First-principles data

Task: estimate the PBEsol+D3(BJ) result for monoclinic Sn₂SiGeO₈ (space group Pm).
Answer: calculated bandgap 1.13 eV

Task: estimate the PBE result for a neutral Se-on-Hg antisite in CdHgSe2 (space group R3m) (28-atom cell).
Answer: mean radial shift ⟨Δr⟩ of the defect's first neighbours (negative if inward) 0.034 Å and maximum host-atom displacement 0.138 Å